Calculated properties

| Crystal | Symmetry | System | Theory | Remark | Result |
|---|---|---|---|---|---|
| gold | #225 | glide on (111) with slip vector 1/6[112̄], 3% compressive strain normal to the plane, including the work done against the constant normal stress | RPBE on r2SCAN geometries | not checked against measurements | unstable SFE with out-of-plane relaxation only 128 mJ/m²; γ-surface energy at the full slip vector, atoms relaxed only perpendicular to the slip plane 55.9 mJ/m² |
| vanadium | #229 | glide on (110) with slip vector 1/2[11̄1], biaxially compressed by 2% in the plane | LDA on r2SCAN geometries | not checked against measurements | unstable SFE with out-of-plane relaxation only 735 mJ/m² |
| gallium(III) phosphide | #186 | glide on (101̄0) with slip vector 1/3[1̄21̄0], slip between the closely spaced atomic planes, d = 1.11 Å | LDA on r2SCAN geometries | not checked against measurements | γ_usf, relaxed parallel as well as perpendicular to the slip plane 1864 mJ/m² |
| Pt | Fm-3m | slip by 1/6[11-2] on (111) | r2SCAN meta-GGA | not checked against measurements | unstable SFE with out-of-plane relaxation only 338 mJ/m²; normalised shear displacement at the peak of the γ-line, out-of-plane relaxation only 0.88; τ_max (relaxed only along the normal) 4.12 GPa; γ-surface energy at the full slip vector, atoms relaxed only perpendicular to the slip plane 336 mJ/m² |
| boron arsenide | #216 | glide on (111) with slip vector 1/2[11̄0], shuffle plane, 2% in-plane biaxial compression | PBEsol on r2SCAN geometries | not checked against measurements | unstable SFE with out-of-plane relaxation only 2928 mJ/m² |
| cadmium metal | #194 | glide on (112̄2) with slip vector 1/3[1̄1̄23] | LDA on r2SCAN geometries | not checked against measurements | γ_usf, relaxed parallel as well as perpendicular to the slip plane 372 mJ/m² |
| silicon | #227 | glide on (111) with slip vector 1/6[112̄], glide-set plane, 2% in-plane biaxial compression | PBEsol on r2SCAN geometries | not checked against measurements | unstable SFE with out-of-plane relaxation only 1800 mJ/m²; γ-surface energy at the full slip vector, atoms relaxed only perpendicular to the slip plane 10.6 mJ/m² |
| cobalt disilicide | #225 | [100](001) slip, slip between atomic layers 1.30 Å apart, 2% in-plane biaxial tension | LDA on r2SCAN geometries | not checked against measurements | unstable SFE with out-of-plane relaxation only 1908 mJ/m² |
| Sn | I41/amd | slip by [001] on (010) | PBEsol on r2SCAN geometries | not checked against measurements | unstable SFE with out-of-plane relaxation only 227 mJ/m² |
| calcium fluoride | #225 | glide on (111) with slip vector 1/2[11̄0], glide plane in the 1.57 Å interlayer gap | PBEsol on r2SCAN geometries | not checked against measurements | unstable SFE with out-of-plane relaxation only 850 mJ/m² |
| indium(III) antimonide | #216 | glide on (111) with slip vector 1/2[11̄0], shuffle plane, 2% in-plane biaxial compression | LDA on r2SCAN geometries | not checked against measurements | γ_usf, relaxed parallel as well as perpendicular to the slip plane 504 mJ/m² |
| gallium(III) arsenide | #216 | glide on (111) with slip vector 1/2[11̄0], shuffle set, n = 10×10²⁰ cm⁻³ | r2SCAN meta-GGA | not checked against measurements | γ_usf, relaxed parallel as well as perpendicular to the slip plane 892 mJ/m²; u_max/u_slip on the γ-line, relaxed both normal to the plane and sideways 0.5 |
| SiC | F-43m | slip by 1/2[1-10] on (111), in the shuffle set, under 3% tensile strain along the plane's normal, counting the work against that constant stress | PBEsol on r2SCAN geometries | not checked against measurements | unstable SFE with out-of-plane relaxation only 3539 mJ/m² |
| indium(III) phosphide | #216 | glide on (111) with slip vector 1/2[11̄0], glide set | PBEsol on r2SCAN geometries | not checked against measurements | unstable SFE with out-of-plane relaxation only 3126 mJ/m² |
| zinc sulphide | #216 | glide on (111) with slip vector 1/2[11̄0], shuffle-type slip, 2×10²⁰ h⁺/cm³ of free carriers | PBEsol on r2SCAN geometries | not checked against measurements | γ_usf, relaxed parallel as well as perpendicular to the slip plane 816 mJ/m² |
| molybdenum | #229 | [001](100) slip | r2SCAN meta-GGA | not checked against measurements | unstable SFE with out-of-plane relaxation only 2989 mJ/m²; normalised shear displacement at the peak of the γ-line, out-of-plane relaxation only 0.5; τ_max (relaxed only along the normal) 30.57 GPa |
| zinc telluride | #216 | glide on (111) with slip vector 1/6[112̄], glide-set plane, stretched 3% along the slip-plane normal, with the work term of that constant normal stress included in the energy | r2SCAN meta-GGA | not checked against measurements | unstable SFE with out-of-plane relaxation only 539 mJ/m²; normalised shear displacement at the peak of the γ-line, out-of-plane relaxation only 0.5; τ_max (relaxed only along the normal) 7.39 GPa; γ-surface energy at the full slip vector, atoms relaxed only perpendicular to the slip plane 18.2 mJ/m² |
| indium(III) arsenide | #216 | glide on (111) with slip vector 1/6[112̄], glide set, n = 10×10²⁰ cm⁻³ | r2SCAN meta-GGA | not checked against measurements | unstable SFE with out-of-plane relaxation only 1026 mJ/m²; normalised shear displacement at the peak of the γ-line, out-of-plane relaxation only 0.5; τ_max (relaxed only along the normal) 13.27 GPa; γ-surface energy at the full slip vector, atoms relaxed only perpendicular to the slip plane 40.0 mJ/m² |
| Au1 Cu3 | #221 | glide on (111) with slip vector 1/2[11̄0], cut at d = 2.19 Å, in-plane biaxial strain ε∥ = −2% (tension positive) | r2SCAN meta-GGA | not checked against measurements | unstable SFE with out-of-plane relaxation only 466 mJ/m²; normalised shear displacement at the peak of the γ-line, out-of-plane relaxation only 0.53; τ_max (relaxed only along the normal) 5.39 GPa; γ-surface energy at the full slip vector, atoms relaxed only perpendicular to the slip plane 126 mJ/m² |
| titanium diboride | #191 | glide on (011̄1) with slip vector 1/3[112̄3̄], glide plane in the 1.35 Å interlayer gap | PBEsol on r2SCAN geometries | not checked against measurements | unstable SFE with out-of-plane relaxation only 4441 mJ/m² |
| dinickel silicide | #62 | [010](101) slip, glide-plane interlayer distance 0.77 Å, b the shortest and c the longest cell axis | LDA on r2SCAN geometries | not checked against measurements | γ_usf, relaxed parallel as well as perpendicular to the slip plane 795 mJ/m² |
| hafnium disilicide | #63 | [101̄](010) slip, interplanar spacing at the slip plane 1.55 Å, lattice parameters c < a < b | r2SCAN meta-GGA | not checked against measurements | γ_usf, relaxed parallel as well as perpendicular to the slip plane 1490 mJ/m²; u_max/u_slip on the γ-line, relaxed both normal to the plane and sideways 0.25 |
| boron nitride | #186 | glide on (0001) with slip vector 1/3[11̄00], glide set | HSE06 on r2SCAN geometries | not checked against measurements | unstable SFE with out-of-plane relaxation only 3579 mJ/m²; γ-surface energy at the full slip vector, atoms relaxed only perpendicular to the slip plane -236 mJ/m² |
| gallium(III) nitride | #186 | glide on (101̄0) with slip vector 1/3[1̄21̄0], interplanar spacing at the slip plane 1.79 Å, 3% compressive strain normal to the slip plane, work against the constant normal stress included | LDA on r2SCAN geometries | not checked against measurements | unstable SFE with out-of-plane relaxation only 2681 mJ/m² |